First-principles data

## WTa<sub>11</sub>Si<sub>24</sub> in C2, No. 5
PBEsol results
shear modulus: 151 GPa
Young's modulus: 363 GPa

## CdCa<sub>2</sub>S<sub>3</sub> in Fdd2, No. 43
r²SCAN results
shear modulus: 8 GPa
Young's modulus: 24 GPa

## ZrGe<sub>2</sub>O<sub>6</sub> in Pbcn, No. 60
LDA results
shear modulus: 123 GPa
Young's modulus: 315 GPa

## InRb in R-3m, No. 166
r²SCAN results
shear modulus: 3 GPa
Young's modulus: 8 GPa

## Bi<sub>3</sub>GeS<sub>6</sub> in Cmc2<sub>1</sub>, No. 36
r2SCAN+rVV10 results
shear modulus: 14 GPa
Young's modulus: 40 GPa

## titanite (TiCaSiO<sub>5</sub>) in C2/c, No. 15
r²SCAN results
shear modulus: 75 GPa
Young's modulus: 191 GPa

## RuLuB<sub>2</sub> in Pnma, No. 62
PBEsol results
shear modulus: 127 GPa
Young's modulus: 318 GPa

## Hf3Ni4As4 in Immm
r²SCAN results
shear modulus: 64 GPa
Young's modulus: 169 GPa